Computed values

10H-ZnS (P63mc) / GGA-PBE / hole mass (harmonic mean over directions) 0.397 m_e [observed: ZnS (phase not stated): hole mass = 0.58 m_e (300 K, zincblende and wurtzite not distinguished)]
SnAlKO4 (P31c, #159) / r²SCAN (remark: doubtful) / hole mass (harmonic mean over directions) 2.897 m_e
Sc3GaO6 (R3, #146), under biaxial strain of -1% in the (0001) plane / rev-vdW-DF2 (remark: doubtful) / hole mass (harmonic mean over directions) 2.778 m_e
Ga4Te3Se (P3m1, #156), +2% uniaxial strain parallel to [0001] / r²SCAN / hole mass (harmonic mean over directions) 0.308 m_e
AlInSb2 (P-4m2, #115), +4.5% shear deformation between [001] and [110] / SCAN / hole mass (harmonic mean over directions) 0.105 m_e / energy relative to the unstrained cell 5.897 meV/atom / shear stress 1.532 GPa
SnZrPb2Se6 (Cm, #8), +0.75% shear deformation between [100] and [010] / GGA-PBEsol / hole mass (harmonic mean over directions) 0.815 m_e / energy relative to the unstrained cell 0.057 meV/atom / shear stress 0.081 GPa
SbPbAsO6 (P312, #149) / mBJ / hole mass (harmonic mean over directions) 0.727 m_e
Ti3ZrO8 (P1, #1), +1% (001) biaxial strain, out-of-plane dimension fixed / GFN1-xTB (tight binding) (remark: doubtful: it relaxed to a cell whose proportions differ from the given one's by over 8%) / hole mass (harmonic mean over directions) 1.509 m_e / energy relative to the unstrained cell 1.170 meV/atom / mean in-plane stress, positive in tension 1.459 GPa
LaLuO3 (P3m1) / mBJ / hole mass (harmonic mean over directions) 1.647 m_e
CdMgSSe (P3m1), +1.5% biaxial strain in the (11-20) plane, other dimensions held / rSCAN / hole mass (harmonic mean over directions) 0.482 m_e
Zn3Cd3S5Se (P3m1, #156), +1% uniaxial strain parallel to [11-20] / DFT-LDA / hole mass (harmonic mean over directions) 0.304 m_e / energy relative to the unstrained cell 0.446 meV/atom / uniaxial stress, positive in tension 0.654 GPa
AgRb5Te3 (P-62m, #189) / PBE+D3(BJ) (remark: doubtful) / hole mass (harmonic mean over directions) 3.013 m_e
LaLiSb2O7 (I-4m2, #119), -4.5% (001) biaxial strain, out-of-plane dimension fixed / DFT-LDA (remark: doubtful) / hole mass (harmonic mean over directions) 4.453 m_e
InCdAlO4 (R3m, #160), P = 7.5 GPa / GGA-PBEsol / hole mass (harmonic mean over directions) 2.366 m_e
Hf2BiKO6 (Amm2, #38), P = 10 GPa / r²SCAN / hole mass (harmonic mean over directions) 1.672 m_e
Mg5Hg2O7 (R-3m) / GGA-PBEsol (remark: doubtful) / hole mass (harmonic mean over directions) 1.216 m_e